- CaCoTeO5 in C2/c: PBEsol density of states within about 0.4 eV of the Fermi level 0.273 states/eV per atom, spin polarisation near the Fermi level -95.39 %, largest spin moment on one atom 2.382 μB
- MnNi6Al in P4/mmm: PBEsol density of states within about 0.4 eV of the Fermi level 1.037 states/eV per atom, spin polarisation near the Fermi level 1.80 %, largest spin moment on one atom 3.000 μB
- HfSi2 in C2/c, Pb-for-Si substitution (Pb_Si) (next to 6 Hf and 2 Si), 1 in 20: OFR2 density of states within about 0.4 eV of the Fermi level 0.280 states/eV per atom
- RhCoZnSn in F-43m, Mn-for-Co substitution (Mn_Co), 25% Mn: PBEsol+SOC (remark: doubtful) density of states within about 0.4 eV of the Fermi level 0.569 states/eV per atom, net spin moment of the cell 0.004 μB, largest spin moment on one atom 2.582 μB, largest orbital moment on one atom, in size 0.049 μB